| Compound | System | Method | Remark | s-projected atomic spin population (PAW sphere) [electrons] | α minus β p-electron population in the atom's PAW sphere [electrons] |
|---|---|---|---|---|---|
| amorphous form of InGaZnO4 | O atom (neighbours Ga at 1.85 Å (which has 3 O), Ga at 1.89 Å (4 O), In at 2.13 Å (6 O); 3.24 Å from the defect) at an O vacancy (charge +1; the missing O was bonded to 2 Ga and 1 Zn; nearest metals Ga at 2.3 Å, Zn at 2.7 Å, Ga at 3.2 Å, Ga at 3.3 Å and Zn at 3.5 Å) | HSE06 on r²SCAN geometries | a learned potential made the glass; this form is never the stable one in HSE06 | 0.006 | 0.051 |